Q: What does transition-state theory on r2SCAN+rVV10 (no better than guessing on published processes) give for the initial uptake of (1-ethyl-1,4-cyclohexadiene)(ethylbenzene)ruthenium after the inhibitor acetylacetone (enol) (100 Pa; a full layer wherever it stays) on bare Ru(0001) versus methylated amorphous SiO2 (a model of SiOCH), with 2.8 Si-CH3 and 1.4 OH per nm² (precursor at 10 Pa) (remark: this method missed its lab check on sticking probabilities; first steps on ideal surfaces, not a film's selectivity; one patch of a glass that a learned potential made; the limits are for a further step that takes 1 s or no time; the slab may have a lower form; this approach missed its lab check on selectivity; uptake on Ru(0001) is rough; uptake on SiOCH may be too low)?
A: The lower limit of log_10[R_uptake(Ru(0001))/R_uptake(SiOCH)] at 150 °C is -11.9, the lower limit of log_10[R_uptake(Ru(0001))/R_uptake(SiOCH)] at 250 °C is -9.2, the lower limit of log_10[R_uptake(Ru(0001))/R_uptake(SiOCH)] at 350 °C is -7.3, the log10(uptake rate on Ru(0001) / uptake rate on SiOCH) at 150 °C, upper limit is -9.8, the log10(uptake rate on Ru(0001) / uptake rate on SiOCH) at 250 °C, upper limit is -5.0 and the log10(uptake rate on Ru(0001) / uptake rate on SiOCH) at 350 °C, upper limit is -2.5.